Within PBEsol + Landauer transport, Co substituting for Si at the (011) twin boundary in MnP-type NiSi (3.01 solute atoms per nm²) (remark: the same calculation in r2SCAN missed its lab check on pure metals' clean boundaries; the solute hardly binds there; the solute's site lies off the boundary plane; what a magnetic solute adds depends strongly on the functional; may not be converged) is found to have an impurity-induced excess boundary resistance (resistance × area) of 0.85 fΩ m², a RA product of 2.63 fΩ m², a mean electron reflectance of 60.0 % and a Landauer conductance divided by cross-sectional area of 0.2280 ×10¹⁵ S/m².
Within LAK + Landauer transport, Ag on the Al site at the Σ3 (111)[1-10] symmetric tilt grain boundary of CsCl-type NiAl (with 3.52 solute atoms per square nanometre) (remark: the same calculation in r2SCAN missed its lab check on pure metals' clean boundaries; may not be converged) is found to have an impurity-induced excess boundary resistance (resistance × area) of 0.159 fΩ m², a RA product of 0.877 fΩ m², a mean electron reflectance of 48.6 % and a Landauer conductance divided by cross-sectional area of 0.5542 ×10¹⁵ S/m².